- orthorhombic Bi4Ti3O12 (Aea2): r2SCAN (remark: has imaginary modes) ε∞ 6.23, refractive index (RI) 2.50, double refraction 0.102, R (below Eg) 0.183, electronic polarizability 37.2 Å³ per formula unit, highest polar LO phonon frequency 847 1/cm; vs measured: Bi4Ti3O12 (phase not stated): refractive index = 2.6725 (at 589 nm)
- MoAl4 (Cm): r2SCAN mean Mo on-site force constant 261 N/m, mean Al on-site force constant 123 N/m